First-principles data

According to r2SCAN, Cd2InVAs4 [I-4] (+0.75% biaxial strain in the (001) plane) has an electronic density of states near the Fermi level (within about 0.2 eV) of 0.086 states/eV per atom, a strain-induced change in total energy of 0.552 meV per atom and a direction-averaged in-plane stress σ$_{ip}$ (positive for tension) of 0.445 GPa.

At the PBEsol level, iron disilicide (FeSi$_{2}$) [#139] shows an electronic density of states near the Fermi level (within about 0.2 eV) of 0.860 states/eV per atom, a mean Fermi speed of 2.711 10⁵ m/s, a DOS spin polarization near E$_{F}$ of -48.51 %, a maximum site-projected spin moment of 0.534 μ_B and a total-energy difference E − E_Cmce of 283.3 meV per atom.